Computed values

formula	space group	case	theory	remark	result	measured
Li$_2$LaYS$_4$	I$\bar{4}$m2	-	DFT-PBEsol	-	E$_f$ -1.9 eV per atom	-
Ni2AuSn4	R-3m	at 2.5 GPa	PBEsol+DMFT	-	largest local d moment surviving at long times in the paramagnet 0.028 μ_B; largest unscreened (instantaneous) d-shell local moment 0.947 μ_B; mass enhancement m*/m 1.102	-
Fe$_2$Ga	P$\bar{3}$m1	-	PET-OMat-S (machine-learned potential)	-	E$_f$ -0.1 eV per atom	-
Sn$_8$Ge$_7$Si	P3m1	(11$\bar{2}$0)-plane biaxial strain: +1%	DFT-r2SCAN	-	density of states within about 0.4 eV of the Fermi energy 0.119 states/eV per atom; E$_{strain}$ 1.828 meV atom⁻¹; average in-plane stress (σ$_{xx}$ + σ$_{yy}$)/2 (tensile > 0) 1.102 GPa	-
T-phase BFO	-	-	r²SCAN+rVV10	-	strong optical absorption onset E$_{onset}$ at 10 μm⁻¹ 2.435 eV; R(589 nm) 26.03 %; real part of the complex refractive index at 589 nm 3.082; imaginary part of the refractive index at 589 nm 0.068; real part of the complex refractive index at 193 nm 2.078; imaginary part of the refractive index at 193 nm 1.653	BiFeO3 (R3c): refractive index = 2.91 (at 1550 nm, 298 K, polycrystalline film, spectroscopic ellipsometry)
C$_6$H$_{18}$Cl$_4$P$_2$Si	P2$_1$/c	under 1 GPa pressure	HSE06+D3	-	cell length a 6.378 Å; cell parameter along the b axis 8.005 Å; lattice parameter c 12.86 Å; ρ$_{calc}$ 1.666 g/cm3; mean NN distance 1.315 Å; shortest bond length from H to its first coordination sphere 1.087 Å	-
HfSn$_4$Se$_{10}$	P$\bar{3}$m1	(0001)-plane biaxial strain: +0.5%	DFT (LDA)	-	CBM effective mass 0.39 m0	-
CdGe$_3$C$_2$	P3m1	-	DFT-HSE06	doubtful: it includes the strain energy of another functional's geometry	E$_f$ 1.0 eV per atom	-
BaAl$_2$Ga$_2$O$_7$	P6$_3$/m	under 1.5 GPa pressure	r²SCAN+rVV10+SOC	-	directional harmonic mean hole mass ⟨1/m$_h$*⟩⁻¹ 2.225 m0	-
Y$_2$CoPt	P4/mmm	-	DFT (LDA)	-	density of states within about 0.2 eV of the Fermi energy 0.621 states/eV per atom; average band velocity magnitude at E$_F$ 4.706 10⁵ m/s; spin polarization near the Fermi level -7.56 %; largest atomic spin magnetic moment 0.202 μ_B	-
BaAg2	P6/mmm	-	DFT-PBEsol	-	E$_f$ -0.2 eV per atom	-
Sr$_2$ZrBiO$_6$	P2$_1$/c	-	SevenNet-l3i5 (machine-learned potential)	-	volume 15 Å^3/atom	-